As4HgMnO12 (P-31m, No. 162) was studied in r2SCAN+U, where its density equals 6.27 g/cm^3 and its ΔE vs. competing phases equals 0 meV/atom.

Ba2La4Pb6S22V5 (P-1, No. 2) was studied in r2SCAN+rVV10, where its density equals 5.56 g/cm^3, its ΔE vs. competing phases equals 13 meV/atom and its atomization energy per atom equals 4.91 eV/atom.

Within PBEsol, BHf5N3 (P3m1, No. 156) is found to have a density of 13.26 g/cm^3, a ΔE vs. competing phases of 70 meV/atom and a density of states at the Fermi level of 0.32 per eV per atom.

Within r2SCAN, Hf2Zr5B4N4 (R-3m) is found to have a density of 8.38 g/cm^3, a ΔE vs. competing phases of 32 meV/atom, an atomization energy per atom of 7.14 eV/atom and a density of states at the Fermi level of 0.24 per eV per atom.

Within r2SCAN+rVV10, LiHgZnInS4 (I-4) is found to have a density of 4.80 g/cm^3 and an atomization energy per atom of 3.23 eV/atom.

Hf3N5Sc (Cm, No. 8) was studied in r2SCAN, where its density equals 9.37 g/cm^3, its ΔE vs. competing phases equals 43 meV/atom and its atomization energy per atom equals 7.17 eV/atom.

Within r2SCAN, La3NTe3 (I4132, No. 214) is found to have a density of 6.02 g/cm^3, a ΔE vs. competing phases of 409 meV/atom and an atomization energy per atom of 4.84 eV/atom.

Mg3N12Sc10 (R3, No. 146) was studied in r2SCAN, where its density equals 3.89 g/cm^3, its ΔE vs. competing phases equals 92 meV/atom and its atomization energy per atom equals 5.95 eV/atom.

KMnO8W2 (C2/c, No. 15) was studied in r2SCAN, where its density equals 4.92 g/cm^3, its ΔE vs. competing phases equals 50 meV/atom and its atomization energy per atom equals 5.83 eV/atom.

Ga5HfN7Zn (Cm, No. 8) was studied in r2SCAN, where its density equals 6.84 g/cm^3, its ΔE vs. competing phases equals 74 meV/atom and its atomization energy per atom equals 4.70 eV/atom.

Within HSE06, LaNd2O7Ta (Pnma, No. 62) is found to have a density of 7.42 g/cm^3.

Within r2SCAN, Br9Cu2H4Li2Mg2P (P1, No. 1) is found to have a density of 3.31 g/cm^3, a ΔE vs. competing phases of 41 meV/atom and an atomization energy per atom of 2.92 eV/atom.

Within r2SCAN+rVV10, Ag8B7GdHg15Se32Zn (P2, No. 3) is found to have a density of 7.28 g/cm^3, a ΔE vs. competing phases of 67 meV/atom and an atomization energy per atom of 2.95 eV/atom.

C9NaNb2Ta7 (P4/mmm, No. 123) was studied in r2SCAN, where its density equals 11.47 g/cm^3, its ΔE vs. competing phases equals 60 meV/atom and its density of states at the Fermi level equals 0.29 per eV per atom.

Within r2SCAN+rVV10, NiP2S6Sn (R3, No. 146) is found to have a density of 3.34 g/cm^3, a ΔE vs. competing phases of 77 meV/atom and an atomization energy per atom of 3.74 eV/atom.

AlBaCu5 (P-3, No. 147) was studied in r2SCAN, where its density equals 5.96 g/cm^3, its atomization energy per atom equals 3.68 eV/atom and its density of states at the Fermi level equals 0.46 per eV per atom.

Within r2SCAN0, NaCa6GdF16 (P-6m2) is found to have a density of 4.18 g/cm^3 and a ΔE vs. competing phases of 190 meV/atom.

NbIr3Zn2 (R-3m) (no spin) was studied in r2SCAN, where its density equals 15.19 g/cm^3, its atomization energy per atom equals 5.58 eV/atom and its density of states at the Fermi level equals 0.219 per eV per atom.

Within r2SCAN, Al2BeO6Si (Cmce, No. 64) is found to have a density of 3.65 g/cm^3, a ΔE vs. competing phases of 39 meV/atom and an atomization energy per atom of 6.40 eV/atom.

Within r2SCAN+rVV10, 1T-titanium disulphide is found to have a density of 3.21 g/cm^3, a ΔE vs. competing phases of -28 meV/atom and an atomization energy per atom of 5.20 eV/atom. Measurements on it find a density of 3.22 g/cm³ (293 K) and a cohesive energy of 326.2 kcal/mol (CdI2 type).

barium monotelluride (Pm-3m, No. 221) was studied in r2SCAN+rVV10, where its density equals 5.89 g/cm^3, its ΔE vs. competing phases equals 140 meV/atom and its atomization energy per atom equals 4.34 eV/atom. When BaTe (Fm-3m) is measured, the density is 5.13 g/cm³ (298 K) and the cohesive energy is 707 kJ/mol (heats of formation).

Within r2SCAN, Al2Mg2N4Sr (P4/m, No. 83) is found to have a density of 3.69 g/cm^3, a ΔE vs. competing phases of -40 meV/atom and an atomization energy per atom of 4.78 eV/atom.

NiSc6S5 (C2/m) was studied in r2SCAN, where its density equals 3.79 g/cm^3, its ΔE vs. competing phases equals 12 meV/atom, its atomization energy per atom equals 5.47 eV/atom and its density of states at the Fermi level equals 0.28 per eV per atom.

Within r2SCAN+rVV10, barium plutonate (Pnma, No. 62) is found to have a density of 8.57 g/cm^3, a ΔE vs. competing phases of -25 meV/atom and an atomization energy per atom of 6.28 eV/atom. As measured, BaPuO3 (cubic, Pm-3m) has a density of 8.52 g/cm³.

Within r2SCAN, CaCs2O8Rb4TeV2 (P-3m1, No. 164) is found to have a density of 3.38 g/cm^3, a ΔE vs. competing phases of -6 meV/atom and an atomization energy per atom of 4.63 eV/atom.

ScHf3Ti5 (P-62m) was studied in r2SCAN, where its density equals 7.70 g/cm^3, its atomization energy per atom equals 5.16 eV/atom and its density of states at the Fermi level equals 0.551 per eV per atom.

Within r2SCAN+rVV10, AlAs2Ca3LiSe2 (P21/c, No. 14) is found to have a density of 3.69 g/cm^3 and an atomization energy per atom of 4.24 eV/atom.

Within r2SCAN+rVV10, GeIn4SeTe3 (Pa-3, No. 205) is found to have a density of 6.04 g/cm^3, a ΔE vs. competing phases of 24 meV/atom and an atomization energy per atom of 3.18 eV/atom.

Within r2SCAN, Br4NaY (P2/c, No. 13) is found to have a density of 3.67 g/cm^3, a ΔE vs. competing phases of 13 meV/atom and an atomization energy per atom of 3.78 eV/atom.

Within r2SCAN, Ga2O12Se4Sr (P-1, No. 2) is found to have a density of 4.66 g/cm^3, a ΔE vs. competing phases of -16 meV/atom and an atomization energy per atom of 4.20 eV/atom.

Within r2SCAN, Hf3Pb2Ru2 (I4/mmm, No. 139) is found to have a density of 12.82 g/cm^3, a ΔE vs. competing phases of 115 meV/atom, an atomization energy per atom of 5.74 eV/atom and a density of states at the Fermi level of 0.74 per eV per atom.

TlTaF6 (Ia-3) was studied in r2SCAN, where its density equals 5.75 g/cm^3, its ΔE vs. competing phases equals 8 meV/atom and its atomization energy per atom equals 5.11 eV/atom.